Calculated properties

Crystal  Symmetry  System  Theory  Remark  Result
L12 PdCu3  Pm-3m  (001) in-plane biaxial strain of -4.5%, no out-of-plane cell relaxation  PET-MAD-S 1.6 (machine-learned potential)  -  energy relative to the unstrained cell 57.06 meV/atom; mean in-plane stress, positive in tension -18.99 GPa
Y3In2GaN6  P4mm  -  HSE03  -  calculated smallest direct gap 1.250 eV
TaNiAl  Amm2  -  PBE  -  net moment 0.00 μB/atom
PbTe  -  2D sheet  PBEsol  -  electron affinity 4.31 eV
BiNbSi2  P6_3mc  -  r²SCAN+D3(BJ)  -  density 5.642 g/cm³; mean distance to the nearest neighbour 2.544 Å; lattice constant a 3.990 Å; lattice constant c 15.29 Å; mean distance from the Si site to its first shell of neighbours 2.577 Å
CsYSn2O6  I-42m  -  MACE-MPA-0 (machine-learned potential)  -  energy of formation -2.04 eV/atom
GeBr4  P-43m  +1.5% biaxial strain in the (001) plane  LDA  doubtful  hole mass (harmonic mean over directions) 2.191 m_e
WMoS6  P4/mmm  -  PET-OMAD-S (machine-learned potential)  -  shear modulus (Hill average) 33.96 GPa; Young's modulus (Hill average) 91.18 GPa; elastic constant C11 216.1 GPa; elastic constant C12 37.00 GPa; elastic constant C13 37.49 GPa; elastic constant C33 211.0 GPa